Calculated properties

1. monoclinic hafnium(IV) oxide in P21/c, H(i)-La(Hf) complex, N↑ − N↓ equivalent to 1 μB at q = +1 and 0 μB at q = 0, higher-lying local minimum at q = 0: HSE06 hybrid DFT (remark: from an extrapolated curve; such values missed their lab check) reorganization energy in charge state +1, from the optimized geometry of charge state 0 1.06 eV, Huang-Rhys parameter for charge state +1, from the relaxed geometry of charge state 0 34
2. β-trisilicon tetranitride, vanadium-on-Si substitution, spin state with total moment 0 μB for defect charge +1 and 1 μB for defect charge 0: HISS (remark: such values missed their lab check) reorganization energy in charge state +1, from the optimized geometry of charge state 0 0.78 eV, Huang-Rhys parameter for charge state +1, from the relaxed geometry of charge state 0 8.0, effective mode energy in charge state +1, one-dimensional +1/0 configuration coordinate 89 meV, reorganization energy in charge state 0, from the optimized geometry of charge state +1 0.80 eV, Huang-Rhys parameter for charge state 0, from the relaxed geometry of charge state +1 8.3, effective mode energy in charge state 0, one-dimensional +1/0 configuration coordinate 89 meV
3. α-quartz silicon(IV) oxide in P3221, Cd(Si) defect, spin state with total moment 1 μB for defect charge +1 and 0 μB for defect charge 0: DD-r2SCAN (remark: it has rearranged away from the named sites; the same atoms are lower as another defect; such values missed their lab check) reorganization energy in charge state +1, from the optimized geometry of charge state 0 1.57 eV, Huang-Rhys parameter for charge state +1, from the relaxed geometry of charge state 0 58, effective mode energy in charge state +1, one-dimensional +1/0 configuration coordinate 22 meV, reorganization energy in charge state 0, from the optimized geometry of charge state +1 1.72 eV, Huang-Rhys parameter for charge state 0, from the relaxed geometry of charge state +1 53, effective mode energy in charge state 0, one-dimensional +1/0 configuration coordinate 28 meV
4. diamond cubic elemental silicon in Fd-3m, H(i)-Pd(Si) complex, spin state with total moment 1 μB for defect charge 0 and 0 μB for defect charge -1: HISS (remark: the spin is unsure; a lower electronic state was found; such values missed their lab check) reorganization energy in charge state 0, from the optimized geometry of charge state -1 0.23 eV, reorganization energy in charge state -1, from the optimized geometry of charge state 0 0.19 eV